Computed values

[PET-MAD-S 1.6 (machine-learned potential)] Sn4As3 in R-3m, Si substituting for As (site 1 of 2), 1 in 12: substitutional energy = 0.91 eV
[PET-OMat-S (machine-learned potential)] In5AlP4As2 in P3m1, Si on the As site (next to 4 In), 1/8 substitution: substitutional energy = 1.36 eV